Computed values

formula  symmetry  case  method  remark  lowest optical phonon at the zone centre (negative if imaginary) [cm⁻¹]
CuAu-ordered Ga0.5Al0.5As  P-4m2, #115  -1% biaxial strain parallel to (001)  DFT (LDA)  -  81.13
Ge5Si  P-3m1  -  DFT (LDA)  -  40.01
trigonal Hg3Te2S  P-3m1, #164  -  SevenNet-l3i5 (machine-learned potential)  -  -91.17
rhombohedral Al2PBi  R-3m, #166  -  revPBE+D3(BJ)  -  97.05
cubic BaSnO3  Pm-3m  -2.4% biaxial strain in the (110) plane  PET-OMAD-S (machine-learned potential)  -  112.8
MnCo2  P-3m1  at 5 GPa  PET-OMAD-S (machine-learned potential)  -  140.2
RhIrAl2  P4/mmm  -  DFT-PBE  -  128.8
LiGaSSe  I212121  -  SevenNet-0 (machine-learned potential)  -  81.20
tetragonal ordered InP0.5Sb0.5  P-4m2, #115  -  DFT-PBE  -  48.91
antifluorite Mg2Pb  -  +2% axial strain along [110] at fixed cross-section  DFT-PBE  -  160.0
tetragonal HfAuGe  I4/mmm, #139  -  PET-MAD-S 1.6 (machine-learned potential)  -  31.94
tetragonal TaWCr2N2  P4mm, #99  -  PET-OMat-S (machine-learned potential)  -  98.03
tetragonal YSc2N3  I4/mmm, #139  -  DFT-PBEsol  doubtful: two programs disagree under PBEsol  88.46
AlAg3  Pm-3m  -  DFT-PBE  -  86.51
trigonal SnSi2Ge3  P3m1, #156  ε_[0001] = -0.5%, uniaxial  GFN1-xTB (tight binding)  -  37.55
InAgAu2Sn2  Immm  -  DFT-PBEsol  -  35.86